Simulation summary

| Compound | Functional | Remark | Result |
|---|---|---|---|
| cubic SrHg(110) on top of cubic BAs(110) | r²SCAN+rVV10 | this method failed a lab check: work of separation | work of separation W_sep 1.40 J m⁻² |
| cubic LiI(100) on top of rhombohedral Ag₃AsS₃(112̄0) | r²SCAN+rVV10 | - | work of separation W_sep 0.347 J m⁻²; minimum interfacial distance 2.48 angstrom; interface dipole Δ -0.283 eV |
| rhombohedral NaN₃(112̄0) on top of cubic ZrOS(110) | r²SCAN+rVV10 | - | work of separation W_sep 0.855 J m⁻²; minimum interfacial distance 2.24 angstrom; interface dipole Δ -1.19 eV |
| Fd-3m C(100) on Fm-3m LiF(100) | r²SCAN+rVV10 | - | work of separation W_sep 0.386 J m⁻²; minimum interfacial distance 2.44 angstrom |
| Pnma Pt3Ge2(001) on Pnma TiSi(001) | r²SCAN+rVV10 | - | work of separation W_sep 2.64 J m⁻²; minimum interfacial distance 2.29 angstrom; contact potential difference 0.932 eV |
| orthorhombic Ni₂Si(001) on top of monoclinic SrBi₂O₄(100) | r²SCAN+rVV10 | this method failed a lab check: work of separation | work of separation W_sep 1.13 J m⁻² |
| trigonal Si₃N₄(101̄0) on top of cubic CeO₂(110) | r²SCAN+rVV10 | - | work of separation W_sep 2.53 J m⁻²; minimum interfacial distance 1.61 angstrom; interface dipole Δ 2.17 eV |
| Pm-3m MgAg(111) on C2/c Y2SiO5(11-1), fit 2 | r²SCAN+rVV10 | this method failed a lab check: work of separation | work of separation W_sep 1.32 J m⁻² |